First-principles data

Compound, Symmetry, System, Functional, Remark, Result
"lanthanum–gadolinium co-doped tetragonal Hf₀.₅Zr₀.₅O₂ (P42/nmc), on 6.25% and 6.25% of cation sites respectively, with 3.12% of O sites vacant as compensation", -, "cell and ions relaxed to zero stress, single Hf₁₄Zr₁₄La₂Gd₂O₆₂ SQS cell", PBEsol, "the same calculation in r2SCAN+rVV10 missed its lab check; the tetragonal cell is distorted, and is tetragonal only on average", "average clamped static dielectric constant 39.2; minimum principal static dielectric constant (clamped, constant strain) 26.1; intermediate principal static dielectric constant at constant strain 37.7; largest principal low-frequency dielectric constant, clamped (fixed strain) 53.7"
amorphous In-Ga oxide (In:Ga = 2:1), -, "O atom (bonded to 4 In; 3.84 Å from the defect) at interstitial H (charge -1; as H on metal; nearest metals In at 1.9 Å, In at 1.9 Å, Ga at 2.6 Å, In at 3.2 Å and Ga at 3.3 Å)", HSE06 on r2SCAN geometries, such values missed their lab check; a learned potential made the glass; usually not the lowest form at this charge; includes a lasting rearrangement of the glass, C_Q(¹⁷O) 2.00 MHz
α-cristobalite SiO₂(101) at a hydroxyl coverage of 4.9 nm⁻² (one OH per silanol Si), -, "reaction In-O-H* + SiMe3(NMe2) → In-O-SiMe3* + HNMe2 (next cycle's ligand exchange; following O-H* + InMe3 → O-InMe2* + CH4 and then O-InMe2* + H2O → O-InMe(OH)* + CH4 and then O-InMe(OH)* + H2O → O-In(OH)2* + CH4; the grafted In is bonded to one O and one OH of the surface), calculated in a cell of 1.63 square nanometers", rev-vdW-DF2//r2SCAN+rVV10, not checked against measurements; the starting surface has a lower form, "ΔE_ads of the pre-reaction complex (negative when bound) -0.86 eV; ΔE from infinitely separated reactants to infinitely separated products -0.70 eV; energy of the separated products relative to the separated reactants for the best site identified -0.85 eV; ΔE (separated reactants → adsorbed products, before desorption) -1.57 eV; desorption energy of the gaseous byproduct 0.87 eV"
the reaction Si3H8* → SiH3SiHSiH3* + H* on Ru/Si-terminated CsCl-type RuSi(110) precovered with 7.2 Cl per nm², -, 0.97 nm² cell, r2SCAN+rVV10//rev-vdW-DF2, "the same calculation in rev-vdW-DF2 missed its lab check on clean surfaces' barriers; the surface itself rearranges; the layer rearranges into a higher form than its reference, and a lower one may exist; an adsorbate has partly split; an adsorbed state may be short-lived; the barrier may be too high, as the path starts above the reactants' lowest state", "Ea,rev (from separately adsorbed products) 0.87 eV"
perovskite KNbO3, -, "(110) film at +2% biaxial strain, space group Cm", r2SCAN+rVV10, not checked against measurements; functionals give different space groups; one mode may be slightly unstable, oxygen character of the valence-band-edge states 1; relative contribution of Nb orbitals to the CB edge 0.84; relative contribution of O orbitals to the CB edge 0.15
TiN(111) terminated by a full monolayer of NH on the next-layer N sites, -, "band of the N-H stretch of hydrogen-bonded NH bonded to three Ti (2 modes per cell) at the reacting site after the step N-H* + MoO2Cl2 → N-MoO2Cl* + HCl, cell covering 0.9 square nanometres", PBEsol, not checked against measurements; an idealized termination; the product may have lower forms, "infrared intensity I⊥ (per cell, field perpendicular to the surface plane) 13 km/mol"
bare Pt(111) substrate, -, "ordered monolayer of the alcohol C10H5F17O (R-OH → RO* + ½ H2, R = 1H,1H,2H,2H-perfluorodecyl), Γ = 2.5 molecules nm⁻², 1/cell", r2SCAN+rVV10 on rev-vdW-DF2 geometries, not checked against measurements, energy of reaction per attached molecule starting from the unfunctionalised substrate and the gas (negative if downhill) -0.43 eV; bare-surface work function Φ0 5.84 eV
silicon-assisted abstraction MoO₂Cl₂* + Si* → MoO₂Cl* + SiCl* on Mo(321) precovered with 5.4 Si per nm², -, 1.11 nm² of surface per periodic cell, rev-vdW-DF2, "this method missed its lab check on clean surfaces' barriers; it may split as it lands; the barrier may be too low, as DFT didn't follow the whole path", transition-state energy relative to the separately adsorbed reactants 0.94 eV
β-Si3N4(0001) with 6.0 NH2 and 6.0 NH per nm², -, "etch step (*N)2(*NH)SiF + HF(g) + HF(g) → (*N)(*NH)SiF2 + *NH + HF(g) (HF breaking the Si-N back bond (to *N), with a second HF as the proton's relay), 1.50 nm² cell", ωB97M-V//r2SCAN+rVV10, r2SCAN+rVV10 missed its lab check on barriers; a barrierless path may exist; a better way to the gas may need less; a higher saddle may lie on the way; the saddle covers only part of the step, "overall activation energy with desorption included, taken as the largest climb from any state to a later one 1.55 eV"
amorphous In-Ga oxide (In:Ga = 3:1), -, "O atom (neighbours Ga at 1.86 Å (which has 4 O), Ga at 1.94 Å (5 O), In at 2.23 Å (3 O); 2.61 Å from the defect) at an O vacancy with one H 2.6 Å away (charge -1; as H on metal; the missing O was bonded to 3 In; the metals nearest to the vacant site are In at 1.6 Å, In at 2.2 Å, In at 2.5 Å, In at 2.8 Å and Ga at 3.0 Å)", LAK ΔSCF on r2SCAN geometries, "not checked against measurements; a learned potential made the glass; it may ionize in a larger cell; metals trap two of the electrons, and in HSE06 such forms are almost never as stable as charge +1; without the cell's charged background, about 0.2 eV higher per unit of positive charge", O 1s core-level shift (CLS) from the mean O binding energy in the pristine film 0.19 eV
H_i near the interface of Al₀.₂₅Ga₀.₇₅As grown pseudomorphically on GaAs(001), -, "interface 1, 0.1 Å into the GaAs, charge-dependent bonding: 1 As + 1 Ga (q = +1), 1 Ga (q = -1)", HISS, one site in one model; the same calculation in HSE06 missed its lab check, energy of the +1/-1 transition level relative to the valence-band edge of GaAs 1.02 eV
the reaction CH3NC(CH3)NCH2* → CH3NC(CH3)NCH* + H* on Al/Ru-terminated RuAl(110), -, -, rev-vdW-DF2, this method missed its lab check, "Ea from the adsorbed reactant 0.07 eV; apparent activation barrier, referenced to the gas-phase reactant -3.07 eV"
a free-standing (100) film of 8 cation layers cut from rock salt (Fm-3m) ZnO, -, "2×2 cell, with 2 HF taken up on each face per 36 Å² cell", r2SCAN+rVV10, not checked against measurements, mean cation–F bond length for 4-coordinate F at the surface 2.18 Å; ⟨q_Bader⟩ of surface F_4c -0.80 e; mean cation–O bond length for 4-coordinate O at the surface 1.98 Å; ⟨q_Bader⟩ of surface O_4c -1.24 e; mean bond distance from surface OH to its 2 neighbouring cations 1.94 Å; average net charge from Bader analysis of surface OH attached to 2 metal centers -0.65 e
monoclinic HfO₂(010) sandwiched between TiN(001) electrodes with an excess of 3.7 O atoms/nm², -, Ti atom (bonded to 1 H at 1.97 Å and 5 N at 2.02 to 2.17 Å; bonded to the added H; 4.1 Å into the electrode from the electrode's other outer plane) at interstitial H (2.7 Å into the electrode from the electrode's outer plane) in a stack, r2SCAN ΔSCF, atoms' shifts narrowly missed their lab check; one small model of the interface, "Ti 2p3/2 BE (vs. EF, calibrated to one measured line) 454.80 eV; shift in the titanium 2p binding energy from its average in the interior of the electrode in the structure without the defect -0.17 eV"
cobalt disilicide, "Fm3̄m, no. 225", interstitial Cr atom, r2SCAN, not checked against measurements, heat of solution of Cr from bulk chromium -0.52 eV
"initially bare Cu(110), then modified (added Cl: 8.4 per nm²)", -, "recoil ejection of Cu from the surface, kick along the outward normal to the Cu atom, which has 7 Cu-Cu and 2 Cu-Cl bonds to the surface and lies 1.82 Å below the highest atom, 0.72 nm² cell at 0 K, one trajectory after a recoil of 6.24 eV", r2SCAN molecular dynamics, -, ΔPE at 13.57 fs 0.69 eV; ΔPE at 24.92 fs 1.10 eV; ΔPE at 39.51 fs 1.14 eV; ΔPE at 52.2 fs 1.81 eV; ΔPE at 68.5 fs 2.54 eV; ΔPE at 86.95 fs 2.76 eV
amorphous oxide of In and Zn in the atomic ratio 1:1, -, "random atom, non-defective", LAK ΔSCF on r2SCAN geometries, not checked against measurements; a learned potential made the glass, "avg. ΔBE(In 3d) (14 sites, vs. mean In BE of the defect-free film) 0.08 eV; lowest of 14 site-resolved indium 3d binding-energy shifts, with the indium mean in the defect-free film taken as zero -0.27 eV; highest In 3d core-level shift among 14 sites, relative to the mean In 3d binding energy of the defect-free film 0.64 eV; 1σ width of the In 3d core-level shift (CLS) distribution for 14 sites 0.31 eV; average In 3d chemical shift for indium bonded to 5 O (7 sites, relative to the mean indium binding energy in the defect-free film) -0.06 eV; average In 3d chemical shift for indium bonded to 6 O (7 sites, relative to the mean indium binding energy in the defect-free film) 0.21 eV"
gas-phase protolysis NiH(tmeda)Cl + H2 → NiH2(tmeda) + HCl, -, tmeda: tetramethylethylenediamine, ωB97X-D3(BJ), a ground state's spin is unsure, entropy of reaction at 298 K and 1 bar 4.3 J/(mol K); zero-point energy difference (products minus reactants) 9.1 kJ/mol
"dimerized Si(100) (2×1) with a monolayer of Cl, one on each dimer atom", -, "surface Cl atom (bonded to Si of the adsorbate; 1.7 Å above the adsorbate-free surface's top heavy atom) beside reacted SiF2 (turned into ClF2Si (with Cl from the slab, on Si)), adsorbed at an areal density of 0.85/nm²", HSE06 ΔSCF on r2SCAN+rVV10 geometries, "its lab check passed, but had no case like this; other products may be lower", "Cl 2p3/2 BE (vs. E_vac of the adsorbate-free surface, one-point calibration to experiment) 205.35 eV"
otherwise hydrogen-terminated 4H-SiC(0001̄) surface, -, "reaction F* + H* → HF(g) (recombinative desorption) at two neighbouring top atoms (C-F and C-H), calculated in a cell of 0.98 square nanometers", r2SCAN+rVV10, "its k-points omit Γ, so the gap may be too wide", "E_LUMO − E_vac of the slab after reaction, with any gaseous byproduct removed -3.15 eV"
"6-atom palladium cluster on oxygen-covered W(110) (1/2 monolayer, three-fold hollows, 2×1)", -, minimum-energy piled-up or vertical arrangement, r2SCAN+rVV10, -, "shortest intracluster Pd–Pd distance 2.56 Å; closest contact with a surface O atom 2.06 Å; total Bader charge of the cluster -1.10 e; cluster-projected net spin moment, Hirshfeld scheme 0.7 μ_B; E_adh (vs. isolated cluster at its as-adsorbed geometry, positive if bound) 13.28 eV"
Si₂H₆* scission to SiH₃SiH₂* + H* over Ni-terminated δ-phase Ni₂Si (100) (lattice axes b < a < c) carrying 2.9 preadsorbed PF₃ per nm², -, 1.05 nm² of surface per periodic cell, rev-vdW-DF2, "this method missed its lab check on clean surfaces' barriers; the layer rearranges into a higher form than its reference, and a lower one may exist", "Ea,rev (from separately adsorbed products) 0.19 eV; apparent activation barrier, referenced to the gas-phase reactant -2.71 eV; transition-state energy relative to that on the clean surface, both referenced to the gas phase 0.28 eV"
hydroxylated monoclinic HfO₂(1̄11) with 2.3 terminal and 2.3 bridging OH/nm², -, "reaction O-H* + O-Zr(C5H5)(NMe2)2* → (O)2Zr(C5H5)(NMe2)* + HNMe2 (later ligand exchange; following O-H* + ZrCp(NMe2)3 → O-Zr(C5H5)(NMe2)2* + HNMe2; the grafted Zr is bonded to two O of the surface), cell cross-section 1.31 nm² parallel to the surface", transition-state theory on ωB97M-V//r2SCAN+rVV10, r2SCAN+rVV10 missed its lab check on barriers; a higher saddle may lie on the way; the products lie above the transition state, log10 k (k in s⁻¹) at 100 °C -3.3; log10 k (k in s⁻¹) at 200 °C 0.3; log10 k (k in s⁻¹) at 300 °C 2.6; log10 k (k in s⁻¹) at 400 °C 4.2
a bilayer of ZrSSe (Se-Zr-S from the bottom) on SnSe2 in AbC BcA stacking, -, "sites lettered from the bottom, anions in capitals, strained to a common lattice", LDA, not checked against measurements, valence band maximum with respect to the top-surface vacuum level -5.796 eV; E_CBM w.r.t. the vacuum above the top surface -5.398 eV
gaseous Ru((CH3)3CNH)Cl3, -, -, ωB97M-V//ωB97X-D3(BJ), -, ground-state spin multiplicity 1
beta-gallia, -, "Pd-for-Ga substitution, Ga site with O coordination number 6 and average bond distance 2.00 Å, supercell moment 1 μB for charge 0, 2 μB for charge -1", HISS, "the host also self-traps holes; such barriers missed their lab check, and real ones can be far lower", Marcus barrier for hole capture in charge state -1 0.77 eV
PH₃ adsorbed on clean tetragonal W₂N(001) (β-Mo₂N type), -, "coverage 0.68 per nm², reacted: split into P (on W) and 3 × H (on W), 3 P-H bonds opened", rev-vdW-DF2, "the same calculation in r2SCAN+rVV10 missed its lab check; the surface is metastable, as it has a lower form; other products may be lower", reactive adsorption energy from the gas (negative if exothermic) -3.48 eV
molybdenum monophosphide, "P6̄m2, no. 187", "free-standing (112̄0) slab, 1.13 nm thick,, 7-atomic-layer slab, ordered O adsorption on the top side at a coverage of 5.6 × 10¹⁴ atoms/cm², conduction along [11̄00] at 300 K", RPBE on rescaled r2SCAN geometries, not checked against measurements; functionals differ widely on its moments; for the clean film: very sensitive to the Fermi level, fraction of the adsorbate-free film's ballistic conductance along the same lattice direction 1.08
indium gallium zinc oxide, "P2/m, no. 10", "defect pair of a Li-for-Zn substitution and a W-for-In substitution, Ga and Zn ordered in rows, charge 0, spin 1, on the In site with 6 O at a mean 2.19 Å, about C1 symmetry, nucleus: In with 6 O at 2.15 to 2.25 Å, 3.3 Å from the atom with the most spin", PBEsol on HSE06 geometries, sensitive to the k-mesh; the isotropic part lacks core polarization, A_iso(¹¹⁵In) 497 MHz; ¹¹⁵In dipolar hyperfine coupling T (A∥ = A_iso + 2T) 2.88 MHz
molybdenum monocarbide, "P6̄m2, no. 187", "solute V atoms, chemical potentials bounded by the elemental phases or spontaneous vacancy formation, competing compounds not considered", PBEsol on r2SCAN geometries, not checked against measurements, "equilibrium Ea for interstitial diffusion from the ground-state site, Mo-rich 7.87 eV; equilibrium Ea for interstitial diffusion from the ground-state site, C-rich 8.32 eV"
cristobalite-like GeSe2, I-42d, interstitial Ta, r2SCAN+rVV10 with HSE06 band edges, "a lower state may be missing; spin-orbit coupling matters here, and is left out; less sure for a partly filled d or f shell", (2−/0) level relative to the valence band maximum 1.70 eV; (2−/0) level's depth below the conduction band minimum 0.68 eV
clean (001)-oriented slab of monoclinic WO₃, -, "etch step *W + *OH + HCl(g) → *W-Cl + H2O(g) (HCl turning OH into H2O; once the site has reacted with 1 HCl), simulation cell with a 1.08 nm² cross-section parallel to the surface", r2SCAN+rVV10, not checked against measurements; no saddle was found; the barrier from the intact adsorbed state is unknown, Ea from the initial state of the path 0.00 eV